Simulation summary

Compound	Symmetry	System	Functional	Remark	Result
CaPb2Br6	-	two-dimensional crystal	HSE06 hybrid DFT	-	ionization potential 7.6 eV
rhombohedral Ag2Cu4Al	R3m	(11-20)-oriented surface, 5.5 Å thick film	DFT (PBEsol)	doubtful	density of states within about 0.2 eV of the Fermi level 0.397 states/eV per atom
tetragonal CaNi4Sn6	I-42m	(001)-oriented surface, 14.0 Å thick film	HSE06 hybrid DFT	-	calculated band gap 0.0 eV
monoclinic HfTi3O8	Cm	point defect V_O⁰ (site 5 of 8), 36-atom supercell, elemental reference states	r2SCAN meta-GGA	doubtful	defect formation energy 6.2 eV